HSE06 predicts that tetragonal CoScC2 (#129) (remark: doubtful: it includes the strain energy of another functional's geometry) has a ΔHf of -0.24 eV atom⁻¹. r²SCAN-L gives Au3Cu (P63/mmc) (remark: doubtful: it includes the strain energy of another functional's geometry) a ΔHf of 0.01 eV atom⁻¹. In experiments on Au3Cu (phase not stated), the formation enthalpy is -16.1 kJ/mol (298 K). PET-OMat-S+D3(BJ) (machine-learned potential) gives trigonal In6As5P (#157) a ΔHf of -0.16 eV atom⁻¹. PET-MAD-S 1.6 (machine-learned potential) predicts that rhombohedral Rh3Mg2Ge2 (#166) has a ΔHf of -0.56 eV atom⁻¹.